r²SCAN+rVV10 predicts that a C atom (in C5H3F6O2; bonded to 3 F and C; one of 2 alike) of reacted hexafluoroacetylacetone (enol) (turned into C5H3F6O2 (with H from the slab, on Si)) on H/Si(100)-(2×1) (1 ML, one H per dimer atom) (adsorbate coverage of 0.85 per nm²) (remark: other products may be lower) has a minimum C–F bond length of 1.34 Å, a largest bond length d(C–F) of 1.35 Å, a length of the C–C bond of 1.51 Å and a height above the topmost non-hydrogen atom of the adsorbate-free surface of 4.5 Å.
r²SCAN+rVV10 gives a C atom (bonded to 2 F and 2 C; one of 4 alike) of intact adsorbed octafluorocyclobutane on hydroxylated monoclinic HfO<sub>2</sub> (-111) facet with 2.3 terminal OH and 2.3 μ-OH groups per nm² (adsorbate coverage of 0.76 per nm²) a minimum C–F bond length of 1.33 Å, a largest bond length d(C–F) of 1.34 Å, a length of the C–C bond of 1.57 Å and a height above the topmost non-hydrogen atom of the adsorbate-free surface of 3.2 Å.
r²SCAN+rVV10 gives a C atom (bonded to 2 F, and to O and Al of the surface) of intact adsorbed CF2 on amorphous Al2O3 with 7.2 OH per nm² (coverage 0.90 per nm²) (remark: one small patch, and a learned potential made the glass; the surface is metastable, as it has a lower form; at best metastable, as a reacted form is lower; a bond of the surface opens) a minimum C–F bond length of 1.39 Å, a largest bond length d(C–F) of 1.40 Å, a r(C_ads–O_surf) of 1.37 Å, a r(C_ads–Al_surf) of 2.00 Å and a height above the topmost non-hydrogen atom of the adsorbate-free surface of -0.7 Å.
r²SCAN+rVV10 gives a C atom (in a molecule with no bond to the surface; bonded to 3 F and C; one of 2 alike) of intact adsorbed hexafluoroacetylacetone (enol) on α-cristobalite SiO2(101) with 4.9 single silanols per nm² (coverage 0.61 per nm²) a minimum C–F bond length of 1.33 Å, a largest bond length d(C–F) of 1.35 Å, a length of the C–C bond of 1.54 Å and a height above the topmost non-hydrogen atom of the adsorbate-free surface of 2.8 Å.
r²SCAN+rVV10 predicts that a C atom (in C2F3O2; bonded to 3 F and C) of reacted CF3COOH (split into C2F3O2 (on Si) and H (on N)) on amorphous Si3N4 with 4.3 NH2 and 4.3 NH per nm² (coverage 0.86 per nm²) (remark: one small patch, and a learned potential made the glass; the surface is metastable, as it has a lower form; other products may be lower) has a minimum C–F bond length of 1.33 Å, a largest bond length d(C–F) of 1.34 Å, a length of the C–C bond of 1.55 Å and a height above the topmost non-hydrogen atom of the adsorbate-free surface of 2.1 Å.
r²SCAN+rVV10 gives a C atom (in C4HF5; bonded to 2 F and C, and to N of the surface) of reacted hexafluorobutadiene (split into C4HF5 (with H from the slab, on N) and F (with no bond to the surface)) on AlN(0001) with 75% NH<sub>2</sub> and 25% NH<sub>3</sub> on the top-layer Al sites (adsorbate coverage of 1.00 per nm²) (remark: the slab has an unscreened polarization field; other products may be lower) a minimum C–F bond length of 1.39 Å, a largest bond length d(C–F) of 1.42 Å, a length of the C–C bond of 1.60 Å, a r(C_ads–N_surf) of 1.37 Å and a height above the topmost non-hydrogen atom of the adsorbate-free surface of 1.2 Å.
r²SCAN+rVV10 predicts that a C atom (bonded to 3 F and C; one of 2 alike) of intact adsorbed hexafluoroacetylacetone (enol) on bare RuAl (110) substrate (adsorbate coverage of 1.00 per nm²) has a minimum C–F bond length of 1.34 Å, a largest bond length d(C–F) of 1.36 Å, a length of the C–C bond of 1.51 Å and a height above the topmost non-hydrogen atom of the adsorbate-free surface of 3.2 Å.
r²SCAN+rVV10 predicts that a C atom (bonded to 2 F and C, and to Rh of the surface; one of 2 alike) of intact adsorbed hexafluorobutadiene on clean Rh(111) surface (adsorbate coverage of 1.01 per nm²) has a minimum C–F bond length of 1.35 Å, a largest bond length d(C–F) of 1.41 Å, a length of the C–C bond of 1.51 Å, a r(C_ads–Rh_surf) of 2.02 Å and a height above the topmost non-hydrogen atom of the adsorbate-free surface of 2.0 Å.
r²SCAN+rVV10 gives a C atom (in C2F3O2; bonded to 3 F and C) of reacted CF3COOH (split into C2F3O2 (on Ir) and H (on O)) on Ir(111) with one fcc-bound O atom per four top-layer Ir atoms (2×2 periodicity) (adsorbate coverage of 0.98 per nm²) (remark: other products may be lower) a minimum C–F bond length of 1.33 Å, a largest bond length d(C–F) of 1.34 Å, a length of the C–C bond of 1.54 Å and a height above the topmost non-hydrogen atom of the adsorbate-free surface of 3.0 Å.